Computed values

## cleavage of the silicon–bromine bond by aqueous F⁻ on a halogen-etched silicon surface modeled as a Si(SiH₃)₃–Br cluster, associative pathway, 4 additional explicit waters, etchant concentration 1 mol/L
PBE0-D3(BJ)/SMD//B3LYP-D4 results
remark: this method missed its lab check; no saddle was found, so a constrained structure stands in for it
ΔG_TS1 relative to the sum of the isolated reactants (Si–F bond making, T = 25 °C): 31.9 kJ/mol
free energy of the second transition state (Si–Br bond breaking) relative to the isolated reactants at 25 °C: -27.9 kJ/mol

## HF-induced Ge–N bond rupture in the oxidized germanium nitride surface model GeF₃-NH₂ under aqueous conditions, associative pathway, 3 additional explicit waters, etchant concentration 1 mol/L
ωB97M-V/SMD//B3LYP-D4 results
remark: this method missed its lab check; no saddle was found, so a constrained structure stands in for it
relative Gibbs free energy of TS1 (Ge-F bond forming and 2 H transfers, 25 °C, separated reactants set to zero): 31.7 kJ/mol

## Si(OH)₃–CH₃ + H₃O⁺(aq) (Si–C acid hydrolysis, low-k OSG cluster model), no further explicit solvent waters, etchant at 1 M, direct pathway, no adduct
LC-ωPBE-D3(BJ)/SMD//B3LYP-D4 results
remark: this method missed its lab check; with so few waters the separated reactants lie too high, so the etchant seems too reactive
relative Gibbs free energy of transition state 1 (H transfer, 25 °C, separated reactants = 0): 118.4 kJ/mol
free energy of the intermediate before bond cleavage with respect to the isolated reactants at 25 °C: 104.1 kJ/mol
Gibbs energy of the second transition state relative to the separated reactants (Si-O forms and Si-C breaks, 25 °C): 120.4 kJ/mol
Gibbs free energy of the product complex relative to the separated reactants at 25 °C: -36.9 kJ/mol

## H₂O₂/F⁻ oxidation of the Si-Si bond in the silicon cluster model SiH₂(OH)-SiH₃, in water, 3 extra waters included explicitly, relative to the preassociated etchant at 1 M, multistep oxidation path
ωB97M-V/SMD//B3LYP-D4 results
remark: this method missed its lab check; the vibrations don't confirm a saddle
G(TS1) − G(separated reactants) for Si–O bond formation with H transfer at 25 °C: 51.2 kJ/mol